1. hexagonal La3MgAlS7 (P63, #173), Si_Al: HSE06 charge-state transition level (+/-) referenced to the VBM 3.20 eV, charge-state transition level (+/-) under the CBM 0.17 eV
2. triclinic Ba2P2TeO9 (P-1, #2), (011) surface, O-terminated, with O and Te beneath, from the bulk band edges: HSE06 VBM depth below vacuum 7.36 eV
3. rhombohedral MgAl2TiO6 (R3, #146), Si_Al, lattice site 3a (0 0 0.21), growth environment most favourable for its incorporation: r2SCAN with HSE06 band edges defect formation energy E^f for a mid-gap Fermi level -0.33 eV
4. SrY2Si3O10 (P-1), Y on Sr's site: DD-RSH-CAM charge-state transition level (2-/3-) referenced to the VBM 8.50 eV, charge-state transition level (2-/3-) under the CBM 0.36 eV
5. HgBeS2 (Pna21), (010) surface, ending in S over HgBe: r2SCAN surface formation energy 0.36 J/m^2
6. HfAs8O18 (C2/c), interstitial H: r2SCAN with HSE06 band edges emission bandwidth at 300 K for hole capture by a center of charge -1 0.70 eV
7. hexagonal ScAl3C3 (P63/mmc, #194), Zr_Sc, at the chemical potential limit most favorable to the defect: r2SCAN with HSE06 band edges defect formation energy E^f for a mid-gap Fermi level -0.21 eV
8. tetragonal lithium metaborate, C_O: HSE06 charge-state transition level (4+/2+) referenced to the VBM 1.41 eV, charge-state transition level (4+/2+) under the CBM 7.81 eV, charge-state transition level (2+/+) referenced to the VBM 2.43 eV, charge-state transition level (2+/+) under the CBM 6.78 eV, charge-state transition level (-/2-) referenced to the VBM 6.22 eV, charge-state transition level (-/2-) under the CBM 2.99 eV
9. zinc-blende cadmium(II) telluride, nearest-neighbor As_Te–In_Cd pair: r2SCAN binding energy of the complex for As_Te (q = -1) + In_Cd (q = +1) ⇌ (As_Te-In_Cd) (q = 0) (positive means attraction) 0.59 eV
10. chalcopyrite ZGP (I-42d, #122): r2SCAN convex hull distance ΔE_hull 0.0 meV per atom, cohesive energy 3.32 eV atom⁻¹, ρ 4.17 g/cm³ [observed: density 4.17 g/cm³ (chalcopyrite)]
11. orthorhombic CaAl4S7 (Pmn21, #31), S_i, at the chemical potential limit most favorable to the defect: r2SCAN with HSE06 band edges (remark: further charges may be stable) defect formation energy E^f for a mid-gap Fermi level 1.24 eV
12. beta'-Mo9O26, (001) surface, MoO-terminated, with O and O beneath and, on the other side, O-terminated, with O and MoO2 beneath: r2SCAN mean E_surf 0.87 J/m^2, mean tensile surface stress averaged over in-plane directions 0.5 N/m
13. monoclinic nickel monogermanide (NiGe) (C2/m, #12), (100) surface, Ge-terminated, with 2 Ni beneath: r2SCAN workfunction 4.82 eV
14. cubic silver hexafluoroantimonate(V) (AgSbF6) (Ia-3, #206), O_F: r2SCAN with HSE06 band edges (remark: further charges may be stable) charge-state transition level (0/-) referenced to the VBM 2.30 eV, charge-state transition level (0/-) under the CBM 1.43 eV
15. LaInO3 (P63/mmc), (11-20) surface, ending in LaInO3 over LaInO3, from the bulk band edges: HSE06 E_vac − E_CBM 2.59 eV
16. rhombohedral Zn3In2Se6 (R3, #146), Li_Zn: DD-RSH-CAM (remark: further charges may be stable) charge-state transition level (0/-) referenced to the VBM 0.63 eV, charge-state transition level (0/-) under the CBM 1.68 eV
17. cubic calcium difluoride (CaF2) (Fm-3m, #225), nearest-neighbor Y_Ca–Y_Ca pair: r2SCAN (remark: the host may rearrange around Y_Ca–Y_Ca(0)) metastable charge-state transition level (+/0) referenced to the VBM 6.84 eV
18. Ge2SeI2 (R-3m): r2SCAN+rVV10 dNN(Ge–Se) 2.83 Å, dNN(Ge–I) 2.99 Å
19. Ba2SrTeO6 (R-3), V on Te's site: r2SCAN with HSE06 band edges (remark: further charges may be stable) charge-state transition level (+/-) referenced to the VBM 1.73 eV, charge-state transition level (+/-) under the CBM 3.55 eV, charge-state transition level (-/2-) referenced to the VBM 4.06 eV, charge-state transition level (-/2-) under the CBM 1.22 eV
20. Ti7TaN8 (Fm-3m), neutral N vacancy, site 24e at 0.25 0 0, N-rich: r2SCAN ΔEf 2.83 eV
21. diamond-cubic elemental silicon, diffusion of interstitial In, singly positive: HSE06 migration barrier in all three dimensions 1.25 eV
22. FeSeS (Pmn21), (001) surface, ending in Se over Fe, from the bulk band edges: r2SCAN E_vac − E_CBM 4.67 eV
23. orthorhombic dimagnesium silicate (Mg2SiO4) (Cmc21, #36), self-localized electron: r2SCAN E_trap 0.50 eV, depth of the level below the bottom of the conduction band 3.47 eV, distortion energy E_dist 2.97 eV
24. tetragonal BeCN2 (I-42d, #122), S_N, assuming phase equilibrium with the bulk decomposition products: r2SCAN with HSE06 band edges formation energy in the +1 charge state with the Fermi level at the valence band maximum 0.46 eV, formation energy in the 0 charge state with the Fermi level at the valence band maximum 3.88 eV, formation energy in the -1 charge state with the Fermi level at the valence band maximum 6.30 eV, formation energy in the -2 charge state with the Fermi level at the valence band maximum 11.33 eV, formation energy in the -3 charge state with the Fermi level at the valence band maximum 16.52 eV
25. Sn0.619W0.381S2 (P-3m1, #164), random-alloy phase: r2SCAN+rVV10 average Sn–S nearest-neighbor distance 2.58 Å, average W–S nearest-neighbor distance 2.45 Å
26. Ta0.5Sb1.5O5 (C2/c), random alloy: HSE06 computed band gap including spin-orbit coupling 3.03 eV, computed minimum direct energy gap 3.08 eV, computed band-gap bowing -0.02 eV, bowing parameter with spin-orbit coupling -0.07 eV
27. triclinic Rb3GePSe7 (P-1, #2), I_Se, crystallographic site 2i, (x, y, z) = (0.47, 0.48, 0.7): HSE06 charge-state transition level (+/0) referenced to the VBM 1.20 eV, charge-state transition level (+/0) under the CBM 1.30 eV, charge-state transition level (0/-) referenced to the VBM 1.38 eV, charge-state transition level (0/-) under the CBM 1.12 eV
28. high-pressure clinoenstatite (magnesium metasilicate) (C2/c, #15), P_Si: HSE06 charge-state transition level (+/-) referenced to the VBM 4.91 eV, charge-state transition level (+/-) under the CBM 1.73 eV
29. tetragonal tin tetrafluoride (SnF4) (I4/mmm, #139), (001) surface, terminated by half a layer of F, with SnF2 beneath, from the bulk band edges: r2SCAN+rVV10 VBM depth below vacuum 11.35 eV
30. monoclinic La4Ti5Si4O22 (C2/m, #12): r2SCAN+U computed bandgap 0.54 eV
31. tetragonal Ag2PdF6 (P42/mnm, #136), (110) surface, F-terminated, with 2 F beneath: r2SCAN surface formation energy 0.31 J/m^2
32. trigonal Mg2Al2Se5 (P-3m1, #164), Al_Mg, at the chemical potential limit most favorable to the defect: r2SCAN+rVV10 with HSE06 band edges (remark: further charges may be stable) formation energy in the +1 charge state with the Fermi level at the valence band maximum -1.37 eV